Computed values

The (110) surface of ThMoB4 (Cmmm) (ending in 2 B over Th) was studied in r²SCAN, where its out-of-plane displacement of outer boron atoms (positive away from the slab centre) equals -0.15 Å. Within r²SCAN, the (001) surface of Y2SiSe (I41/amd) (ending in Y2SiSe over Y2SiSe) is found to have an out-of-plane displacement of outer yttrium atoms (positive away from the slab centre) of -0.10 Å, an out-of-plane displacement of outer silicon atoms (positive away from the slab centre) of 0.06 Å and an out-of-plane displacement of outer selenium atoms (positive away from the slab centre) of 0.09 Å. Within r²SCAN, the (112) facet of Fe₆GaAl (P4/mmm) (top layer Fe₆GaAl, then Fe₆GaAl) is found to have an out-of-plane displacement of outer iron atoms (positive away from the slab centre) of -0.06 Å, an out-of-plane displacement of outer gallium atoms (positive away from the slab centre) of 0.28 Å and an out-of-plane displacement of outer aluminum atoms (positive away from the slab centre) of 0.23 Å. The (101̄4) facet of Dy₂AuAl₆Si₄ (R3̄m) (top layer Si, then DyAl₂) was studied in r²SCAN, where its out-of-plane displacement of outer silicon atoms (positive away from the slab centre) equals -0.06 Å.